- Σ3 (11-1)/(-1-15)[1-10] asymmetric tilt grain boundary in rock-salt HfN: r2SCAN (remark: not checked against measurements) grain boundary energy (γ$_{gb}$) 1.593 J m⁻², areal excess volume 0.81 Å
- Σ27 (115)[1-10] symmetric tilt grain boundary in CsCl-type NiAl: r2SCAN (remark: not checked against measurements) grain boundary energy (γ$_{gb}$) 1.198 J m⁻², areal excess volume 0.34 Å
- Σ31 (651)[-111] symmetric tilt grain boundary in fcc Rh: PBEsol (remark: the same calculation in r2SCAN missed its lab check) GBE (grain boundary energy) 1.570 J m⁻²
- the (301)[010] symmetric tilt grain boundary in rutile SnO2: HSE06 (remark: not checked against measurements) GBE (grain boundary energy) 0.358 J m⁻²
- hcp Zr twin boundary with twin plane (31-41): r2SCAN (remark: this method missed its lab check; a lower structure may exist; may depend on the cell's size) grain boundary energy (γ$_{gb}$) 0.504 J m⁻², areal excess volume 0.09 Å
- the Σ9 (114)[1-10] symmetric tilt grain boundary in bcc W: r2SCAN (remark: this method missed its lab check) grain boundary energy (γ$_{gb}$) 2.654 J m⁻², areal excess volume 0.35 Å
- asymmetric 22° (-1 0 -5)/(1 0 2) boundary in a C54-type TiSi$_2$ bicrystal, lattice parameters ordered a < b < c: r2SCAN (remark: not checked against measurements) grain boundary energy (γ$_{gb}$) 1.47 J m⁻²
- Σ73 (830)[001] symmetric tilt grain boundary in fcc Cu: RPBE (remark: the same calculation in r2SCAN missed its lab check) GBE (grain boundary energy) 0.854 J m⁻²
- the Σ7 (111) twist grain boundary in fcc Ag: PBEsol (remark: the same calculation in r2SCAN missed its lab check; sensitive to the k-points) GBE (grain boundary energy) 0.256 J m⁻²
- CSL Σ3 asymmetric tilt grain boundary (441)/(225), common axis [1-10], in fcc iridium: PBEsol (remark: the same calculation in r2SCAN missed its lab check) GBE (grain boundary energy) 0.984 J m⁻²
- asymmetrical tilt grain boundary Σ3 (55-7)/(-1-13), rotation axis [1-10], in fcc Al: r2SCAN (remark: this method missed its lab check; a lower structure may exist) grain boundary energy (γ$_{gb}$) 0.518 J m⁻², areal excess volume 0.31 Å
- asymmetric 48.2° grain boundary (5 -7 1)/(-1 -1 1) (Σ15) in L12 Al3Sc: r2SCAN (remark: not checked against measurements) grain boundary energy (γ$_{gb}$) 1.09 J m⁻²
- the Σ41 (540)[001] symmetric tilt grain boundary in rock-salt TiN: PBEsol (remark: not checked against measurements; a lower structure may exist) GBE (grain boundary energy) 1.840 J m⁻²
- the Σ29 (423)[11-2] symmetric tilt grain boundary in diamond-cubic C: r2SCAN (remark: not checked against measurements) GBE (grain boundary energy) 4.164 J m⁻², volume expansion per unit grain boundary area 0.14 Å
- the Σ3 (22-1)/(001)[1-10] asymmetric tilt grain boundary in bcc Ta: RPBE (remark: the same calculation in r2SCAN missed its lab check) GBE (grain boundary energy) 0.848 J m⁻²
- Σ33 (118)[1-10] symmetric tilt grain boundary in bcc Nb: r2SCAN (remark: this method missed its lab check) grain boundary energy (γ$_{gb}$) 0.962 J m⁻², areal excess volume 0.08 Å
- the (32-54) twin boundary in WC-type TaN: r2SCAN (remark: not checked against measurements) GBE (grain boundary energy) 3.218 J m⁻², volume expansion per unit grain boundary area 0.57 Å
- asymmetric 45.0° grain boundary (4 -4 1)/(-1 -14 10) (Σ99) in fluorite CoSi2: r2SCAN (remark: not checked against measurements) grain boundary energy (γ$_{gb}$) 1.41 J m⁻²
- Σ31 (7-32)[11-2] symmetric tilt grain boundary in diamond-cubic Si: PBEsol (remark: not checked against measurements; may depend on the cell's size) GBE (grain boundary energy) 0.689 J m⁻²
- asymmetric 44.4° grain boundary (1 -11 5)/(-1 -1 1) (Σ21) in CsCl-type RuAl: PBEsol (remark: not checked against measurements) grain boundary energy (γ$_{gb}$) 1.8 J m⁻²
- asymmetric 77° grain boundary in hexagonal close-packed ruthenium with boundary planes (9 -5 -4 -3)/(-3 8 -5 -7): PBEsol (remark: not checked against measurements) grain boundary energy (γ$_{gb}$) 1.97 J m⁻²
- (013) twin boundary of MnP-structured NiSi: RPBE (remark: not checked against measurements) GBE (grain boundary energy) 0.392 J m⁻²
- Σ5 (001) twist grain boundary in diamond-cubic Ge: HSE06 (remark: not checked against measurements) GBE (grain boundary energy) 0.717 J m⁻²
- Σ59 (3 3 10)[1-10] symmetric tilt grain boundary in bcc Mo: r2SCAN (remark: this method missed its lab check) grain boundary energy (γ$_{gb}$) 2.207 J m⁻², areal excess volume 0.29 Å
- the (-311) twin boundary in β-Ga2O3: HSE06 (remark: not checked against measurements) GBE (grain boundary energy) 0.985 J m⁻²
- the (221)[1-10] symmetric tilt grain boundary in C11b WSi2: r2SCAN (remark: not checked against measurements) GBE (grain boundary energy) 1.884 J m⁻², volume expansion per unit grain boundary area 0.21 Å